- orthorhombic MoGaAl4 (space group Cmc21, orthorhombic): DFT-r2SCAN C_abs/V of a small sphere in water (400–700 nm) 7.9 μm²/μm³, C_abs/V of a small sphere in water (700–1350 nm) 3.5 μm²/μm³
- tetragonal Y2RhCu3Ge4 (space group P-4m2, tetragonal): DFT-r2SCAN C_abs/V of a small sphere in water (400–700 nm) 17 μm²/μm³, C_abs/V of a small sphere in water (700–1350 nm) 6.2 μm²/μm³
- CaNi2P4 (space group I4/mmm): DFT-r2SCAN C_abs/V of a small sphere in water (400–700 nm) 15 μm²/μm³, C_abs/V of a small sphere in water (700–1350 nm) 7.5 μm²/μm³
- SrZrPt2 (space group P4/mmm): DFT-r2SCAN C_abs/V of a small sphere in water (400–700 nm) 21 μm²/μm³, C_abs/V of a small sphere in water (700–1350 nm) 5.9 μm²/μm³
- La2Pd3Zn2 (space group Cmcm): DFT-r2SCAN C_abs/V of a small sphere in water (400–700 nm) 18 μm²/μm³, C_abs/V of a small sphere in water (700–1350 nm) 5.4 μm²/μm³
- cubic PdAgAu2 (space group Fm-3m, cubic): DFT-r2SCAN C_abs/V of a small sphere in water (400–700 nm) 23 μm²/μm³, C_abs/V of a small sphere in water (700–1350 nm) 5.7 μm²/μm³
- CoRuGaAl (space group F-43m): DFT-r2SCAN C_abs/V of a small sphere in water (400–700 nm) 18 μm²/μm³, C_abs/V of a small sphere in water (700–1350 nm) 7.1 μm²/μm³
- rhombohedral Ba2AlTe3O12 (space group R-3m, rhombohedral): DFT-r2SCAN C_abs/V of a small sphere in water (400–700 nm) 0.57 μm²/μm³, C_abs/V of a small sphere in water (700–1350 nm) 6.1 μm²/μm³
- tetragonal Au3GaSn2 (space group I4/mmm, tetragonal): DFT-r2SCAN C_abs/V of a small sphere in water (400–700 nm) 6.8 μm²/μm³, C_abs/V of a small sphere in water (700–1350 nm) 1.9 μm²/μm³
- tetragonal Ag2AuZn (space group I4/mmm, tetragonal): DFT-r2SCAN C_abs/V of a small sphere in water (400–700 nm) 29 μm²/μm³, C_abs/V of a small sphere in water (700–1350 nm) 0.93 μm²/μm³
- hexagonal Pd5AgGa3 (space group P63/mcm, hexagonal): DFT-r2SCAN C_abs/V of a small sphere in water (400–700 nm) 25 μm²/μm³, C_abs/V of a small sphere in water (700–1350 nm) 4.2 μm²/μm³
- rhombohedral YNi4As2 (space group R-3m, rhombohedral): DFT-r2SCAN C_abs/V of a small sphere in water (400–700 nm) 22 μm²/μm³, C_abs/V of a small sphere in water (700–1350 nm) 6.7 μm²/μm³
- Pd3Sn2S2 (space group I213): DFT-r2SCAN C_abs/V of a small sphere in water (400–700 nm) 18 μm²/μm³, C_abs/V of a small sphere in water (700–1350 nm) 7.3 μm²/μm³
- tetragonal ScPd6Al (space group P4/mmm, tetragonal): DFT-r2SCAN C_abs/V of a small sphere in water (400–700 nm) 11 μm²/μm³, C_abs/V of a small sphere in water (700–1350 nm) 5.0 μm²/μm³
- tetragonal Ti2Co2Au (space group P4/mbm, tetragonal): DFT-r2SCAN C_abs/V of a small sphere in water (400–700 nm) 9.2 μm²/μm³, C_abs/V of a small sphere in water (700–1350 nm) 4.3 μm²/μm³
- Y2Sc2BiSb (space group I4mm): r2SCAN+rVV10 C_abs/V of a small sphere in water (400–700 nm) 12 μm²/μm³, C_abs/V of a small sphere in water (700–1350 nm) 8.2 μm²/μm³
- monoclinic Mg4AgIn7 (space group C2/m, monoclinic): DFT-r2SCAN C_abs/V of a small sphere in water (400–700 nm) 4.6 μm²/μm³, C_abs/V of a small sphere in water (700–1350 nm) 1.5 μm²/μm³
- tetragonal MgAg2Sn (space group P4/mmm, tetragonal): DFT-r2SCAN C_abs/V of a small sphere in water (400–700 nm) 9.3 μm²/μm³, C_abs/V of a small sphere in water (700–1350 nm) 3.9 μm²/μm³
- tetragonal TbZrSb (space group I4/mmm, tetragonal): r2SCAN+rVV10 C_abs/V of a small sphere in water (400–700 nm) 16 μm²/μm³, C_abs/V of a small sphere in water (700–1350 nm) 7.9 μm²/μm³
- hexagonal LiDySn (space group P63mc, hexagonal): DFT-r2SCAN C_abs/V of a small sphere in water (400–700 nm) 18 μm²/μm³, C_abs/V of a small sphere in water (700–1350 nm) 4.2 μm²/μm³
- tetragonal Y2Fe2Al (space group P4/mbm, tetragonal): DFT-r2SCAN C_abs/V of a small sphere in water (400–700 nm) 17 μm²/μm³, C_abs/V of a small sphere in water (700–1350 nm) 5.9 μm²/μm³
- monoclinic Pd2Cu3 (space group C2/m, monoclinic): DFT-r2SCAN C_abs/V of a small sphere in water (400–700 nm) 20 μm²/μm³, C_abs/V of a small sphere in water (700–1350 nm) 4.5 μm²/μm³
- tetragonal La2Cu2AsO2S (space group P4mm, tetragonal): DFT-r2SCAN C_abs/V of a small sphere in water (400–700 nm) 3.9 μm²/μm³, C_abs/V of a small sphere in water (700–1350 nm) 13 μm²/μm³
- Mn2CoGe (space group P4/mmm): DFT-r2SCAN C_abs/V of a small sphere in water (400–700 nm) 15 μm²/μm³, C_abs/V of a small sphere in water (700–1350 nm) 6.2 μm²/μm³
- rhombohedral MgAg6 (space group R-3m, rhombohedral): DFT-r2SCAN C_abs/V of a small sphere in water (400–700 nm) 51 μm²/μm³, C_abs/V of a small sphere in water (700–1350 nm) 0.45 μm²/μm³
- orthorhombic Y3ZnC3 (space group Pmma, orthorhombic): r2SCAN+rVV10 C_abs/V of a small sphere in water (400–700 nm) 21 μm²/μm³, C_abs/V of a small sphere in water (700–1350 nm) 9.9 μm²/μm³
- rhombohedral Ba5La3Te8 (space group R-3m, rhombohedral): r2SCAN+rVV10 C_abs/V of a small sphere in water (400–700 nm) 3.2 μm²/μm³, C_abs/V of a small sphere in water (700–1350 nm) 19 μm²/μm³
- tetragonal TaVRu (space group P4/nmm, tetragonal): DFT-r2SCAN C_abs/V of a small sphere in water (400–700 nm) 8.1 μm²/μm³, C_abs/V of a small sphere in water (700–1350 nm) 3.6 μm²/μm³
- tetragonal YPt5Sb (space group P4/mmm, tetragonal): DFT-r2SCAN C_abs/V of a small sphere in water (400–700 nm) 11 μm²/μm³, C_abs/V of a small sphere in water (700–1350 nm) 2.3 μm²/μm³
- AgAu5 (space group Cmmm): DFT-r2SCAN C_abs/V of a small sphere in water (400–700 nm) 34 μm²/μm³, C_abs/V of a small sphere in water (700–1350 nm) 0.72 μm²/μm³
- orthorhombic La3Pt2Ge3 (space group Cmcm, orthorhombic): DFT-r2SCAN C_abs/V of a small sphere in water (400–700 nm) 15 μm²/μm³, C_abs/V of a small sphere in water (700–1350 nm) 6.3 μm²/μm³
- LaPd2Au2Zn (space group Cmmm): DFT-r2SCAN C_abs/V of a small sphere in water (400–700 nm) 21 μm²/μm³, C_abs/V of a small sphere in water (700–1350 nm) 5.9 μm²/μm³